Calculated properties

Compound; Space group; Case; experimental value; Functional; Remark; Result
GaAlCu2Y; I4mm, #107; under 20 GPa; -; PBEsol; -; density of states within about 0.2 eV of the Fermi level 0.490 states/eV per atom
RhCo4Ga5; P4/mmm; -0.5% uniaxial strain along [001]; -; HSE06; -; "density of states within about 0.2 eV of the Fermi level 0.315 states/eV per atom; spin polarisation near the Fermi level -18.21 %; largest spin moment on one atom 1.190 μB"
CuAgW2Nb4; R-3m, #166; -; -; r2SCAN; -; "density of states within about 0.2 eV of the Fermi level 0.837 states/eV per atom; shear modulus (Hill average) 46.11 GPa; Young's modulus (Hill average) 128.5 GPa; elastic constant C11 272.6 GPa; elastic constant C12 172.2 GPa; elastic constant C13 157.4 GPa"
Ti3SiB; Cmcm, #63; in the Ti3SiC lattice; -; LDA; -; density of states within about 0.2 eV of the Fermi level 0.679 states/eV per atom
GeSiC; Ima2, #46; under 1.5 GPa; -; r2SCAN; -; density of states within about 0.2 eV of the Fermi level 0.361 states/eV per atom
Fe3Al; Fm-3m; -3.6% uniaxial strain along [111], other dimensions held; unstrained Fe3Al (D03, Fm-3m): ordered moment 1.46 μB (for Fe, Fe1 site); HISS; doubtful: the cells may be in different spin or electronic states, so their differences needn't come from the stated change; "density of states within about 0.2 eV of the Fermi level 0.327 states/eV per atom; spin polarisation near the Fermi level -31.52 %; largest spin moment on one atom 2.993 μB; energy relative to the unstrained cell -52.16 meV/atom; uniaxial stress, positive in tension -7.029 GPa"
Ge2C3; Imm2, #44; -; -; r2SCAN-L; -; density of states within about 0.2 eV of the Fermi level 0.147 states/eV per atom
Ba2Zn2GeSn; P-6m2, #187; under uniaxial strain of +3% in the [0001] direction; -; r2SCAN; -; "density of states within about 0.2 eV of the Fermi level 0.261 states/eV per atom; uniaxial stress, positive in tension 1.750 GPa"
NiZr3; Pm-3n, #223; -; -; HSE06; -; density of states within about 0.2 eV of the Fermi level 0.847 states/eV per atom
Ir7Ti2; Fmmm, #69; -; -; BEEF-vdW; -; density of states within about 0.2 eV of the Fermi level 1.046 states/eV per atom
Ga2Co5Fe; I4/mmm, #139; ε = +2% along [100], all other strain components zero; -; r2SCAN; -; "density of states within about 0.2 eV of the Fermi level 0.525 states/eV per atom; spin polarisation near the Fermi level -40.00 %; largest spin moment on one atom 3.029 μB"
Cu3Ag4Co; P3m1, #156; under biaxial strain of +1.5% in the (10-10) plane, other dimensions fixed; -; PBEsol; -; "density of states within about 0.2 eV of the Fermi level 0.515 states/eV per atom; spin polarisation near the Fermi level -41.98 %; largest spin moment on one atom 1.800 μB; energy relative to the unstrained cell 5.394 meV/atom; mean in-plane stress, positive in tension 4.189 GPa"